DFT results

1. B20 PtAl (space group P213), Fe substituting for Pt, 1 in 16: DFT-HSE06 (remark: doubtful: it includes the strain energy of another functional's geometry) ΔE_sub 2.56 eV
2. HfNb2Al2 (space group No. 127), substitutional Ge impurity at the Al site (Ge_Al), 1-in-12 replacement: rVV10 (remark: doubtful: it includes the strain energy of another functional's geometry) ΔE_sub -0.51 eV
3. MgZn7S7Te (space group P1), Sb substituting for Zn (site 3 of 7), 1 in 14: DFT-PBEsol ΔE_sub 2.92 eV
4. BaSn2F5I (space group Pmma), S substituting for F (site 3 of 3), 1 in 20: DFT-PBEsol ΔE_sub 5.00 eV